With r2SCAN, we obtain for Zr_Y (5-fold site) in Y4C5 (space group Pbam) (sublattice concentration 1/16) (remark: doubtful: the cells may differ in a second way, such as a distortion that only some of them made, so their differences needn't come from the stated change) a mean distance between the dopant and its 5 nearest neighbours of 2.372 Å. With LDA, we obtain for a (010)-oriented MgIrP surface (space group P2_1/c) (film 7.7 angstroms in thickness) a near-Fermi-level density of states (DOS, window half-width ≈ 0.2 eV) of 0.404 states/eV per atom. With LDA, we obtain for the (010) surface of CsRbIn2O2 (space group Cm) (7.1 Å film) (remark: doubtful: the cells may differ in a second way, such as a distortion that only some of them made, so their differences needn't come from the stated change) an ionization potential of 3.38 eV. With HSE06, we obtain for Pt_V in Mg3V2O8 (space group Cmce) (sublattice concentration 1/4) an a-axis length of 6.076 Å, a unit-cell parameter b of 11.52 Å, a c lattice constant of 8.361 Å, a mean distance between the dopant and its 4 nearest neighbours of 1.921 Å and a change in cell volume per atom of 2.297 %. With r2SCAN, we obtain for Ge_Si in Hf3IrAl3Si2 (space group P31m) (sublattice concentration 1/6) an a-axis length of 6.579 Å, a c lattice constant of 3.973 Å, a mean distance between the dopant and its 9 nearest neighbours of 2.755 Å and a change in cell volume per atom of 0.548 %. Calculations on Sr2Au4InSi3 (space group P-4m2) with WC (remark: doubtful: it includes the strain energy of another functional's geometry) yield a formation energy from the elements of -0.54 eV per atom. Calculations on a (11-20)-oriented CsMoTeO6 surface (space group P312) (film 8.0 angstroms in thickness) with PET-OMat-S (machine-learned potential) yield a surface energy per unit area of 0.27 J/m^2. With HSE06, we obtain for Ru2PtGa4 (space group I4/mmm) a near-Fermi-level density of states (DOS, window half-width ≈ 0.4 eV) of 0.281 states/eV per atom. Calculations on a (001) film of YMnGe (about 14 Å thick (on the ordered crystal's own axes)) with HISS yield a near-Fermi-level density of states (DOS, window half-width ≈ 0.2 eV) of 0.217 states/eV per atom, a spin polarization ratio near the Fermi energy of -56.00 % and a maximum atom-resolved spin moment of 4.015 μ_B. With optPBE-vdW, we obtain for ordered MnAlSi0.5Ge0.5 (space group Imma) a magnetic moment of 0.53 μ_B/atom. Calculations on Mo_Fe (site 2 of 3) in Fe4Co3NiB4 (space group Amm2) (sublattice concentration 1/12) with PBEsol+DMFT yield a long-time d-shell moment in the paramagnet (maximum over sites) of 1.034 μ_B and a maximum equal-time d-shell moment of 1.985 μ_B. Calculations on a (110)-oriented Fe5Sn surface (space group C2/m) (film 14.2 angstroms in thickness) with r2SCAN yield a magnetic moment of 2.27 μ_B/atom. Calculations on Au_Ca in davemaoite (CaSiO3) (space group Pm-3m) (sublattice concentration 1/8) with r2SCAN (remark: doubtful: the cell's symmetry or starting geometry may have kept it from a lower structure) yield a mean distance between the dopant and its 12 nearest neighbours of 2.572 Å. With r2SCAN, we obtain for Y_Zr in ordered MgHf0.5Zr0.5N2 (space group P2/m) (sublattice concentration 1/4) a substitutional energy of 2.35 eV. Calculations on a (110)-oriented Sr3Au2Ga4 surface (space group C2/m) (film 8.3 angstroms in thickness) with SCAN+rVV10 (remark: doubtful: it includes the strain energy of another functional's geometry) yield a surface energy per unit area of 1.02 J/m^2. With OFR2, we obtain for a (001) film of Mg3PdIn (about 9 Å thick (on the ordered crystal's own axes)) an electron work function of 3.98 eV.